DFT results

Zr3S2Te4 in No. 156, Se substitutional on S (SeS) (site 1 of 2), 25% Se doping
functional: r2SCAN+D3(BJ)-ATM
near-Fermi-level density of states (DOS, window half-width ≈ 0.4 eV): 0.226 states/eV per atom

TaVN in No. 156
functional: rev-vdW-DF2
near-Fermi-level density of states (DOS, window half-width ≈ 0.4 eV): 0.529 states/eV per atom

BaNb7O9 in P4/mmm, Cl substituting for O (site 1 of 4), 1 in 18
functional: r2SCAN+rVV10
near-Fermi-level density of states (DOS, window half-width ≈ 0.4 eV): 0.244 states/eV per atom

Pd2Te2SeS, two-dimensional structure
functional: HSE06+D3(BJ)
near-Fermi-level density of states (DOS, window half-width ≈ 0.4 eV): 0.319 states/eV per atom

Mg5Sc6Al in No. 65, Zn substitutional on Mg (ZnMg) (next to 6 Mg and 8 Sc), on 1 of 15 sublattice sites
functional: PBEsol
near-Fermi-level density of states (DOS, window half-width ≈ 0.4 eV): 0.965 states/eV per atom

FeCo3 in R-3m
functional: BEEF-vdW
near-Fermi-level density of states (DOS, window half-width ≈ 0.4 eV): 1.101 states/eV per atom
electron spin polarization in an energy window around E_F: -55.70 %
largest atomic spin magnetic moment: 2.385 Bohr magnetons

Sr4GaBi in No. 15, In substitutional on Bi (InBi), on 1 of 4 sublattice sites
functional: MGGAC
near-Fermi-level density of states (DOS, window half-width ≈ 0.4 eV): 0.568 states/eV per atom

Mg4La2PdAu in Amm2, Cu substituting for Au, 1 in 4
functional: PBEsol
near-Fermi-level density of states (DOS, window half-width ≈ 0.4 eV): 0.615 states/eV per atom